Simulation summary

- trilayer nickelate La4Ni3O8, substitutional Ag impurity at the Ni site (AgNi) (site 1 of 2), 1 of 6 replaced: GGA-PBEsol (remark: doubtful: two programs disagree under PBEsol) D(E) averaged from about 0.4 eV below to about 0.4 eV above EF 0.328 states/eV per atom, spin polarization around the Fermi energy -1.46 %, total spin magnetic moment of the cell 0.319 μB
- BaGeOsO6 (P312), (11-20) surface, 5.2 Å film: HSE surface energy 0.2 J m-2
- Mg5ZnGa6 (0 0 1) (Immm), 6.3 Å thick film: GGA-PBEsol work function Φ 3.8 eV
- CaMnP2O7 (P-1): HISS calculated largest energy gap near the Fermi level 6.566 eV, calculated energy gap between occupied and unoccupied states 6.566 eV, largest on-site spin moment 4.498 μB
- NbInS2 (P-6m2): r²SCAN volume 21 Å^3/atom
- Mn3Co3Si2 (R3m): HSE calculated bandgap energy 0.0 eV
- Ba2LuBiO6 (R-3): GGA-PBEsol (remark: doubtful: the result may have an error that comes from the set-up or the analysis) calculated largest energy gap near the Fermi level 1.901 eV
- CsVS2O8 (P-3), neutral O vacancy (Vac_O) (4-fold site), simulation box of 36 atoms: HISS (remark: doubtful) calculated largest energy gap near the Fermi level 4.563 eV
- BaCa2Br6 (11-20) (P-31m), 14.7 Å thick film: HSEsol calculated bandgap energy 5.4 eV
- Pd3Ge (I4/mcm), substitutional Cu impurity at the Pd site (CuPd) (13-fold site), 1 of 24 replaced: HSEsol D(E) averaged from about 0.4 eV below to about 0.4 eV above EF 0.205 states/eV per atom
- Co2Pt2Ni3 (0 0 1) (I4/mmm), 12.2 Å thick film: r²SCAN net spin moment 0.9 Bohr magnetons per atom
- Ba2Ir3O9 (I23), substitutional Rb impurity at the Ba site (RbBa), 1 of 4 replaced: optPBE-vdW D(E) averaged from about 0.4 eV below to about 0.4 eV above EF 0.609 states/eV per atom